[r²SCAN] V2H in I41/amd: highest phonon energy = 240 meV
[r²SCAN] NiP in Cmc21: highest phonon energy = 50 meV
[r²SCAN] Sc4Sb3Se in Cmmm: highest phonon energy = 31 meV
[r²SCAN] La3SnTe2 in Immm: highest phonon energy = 18 meV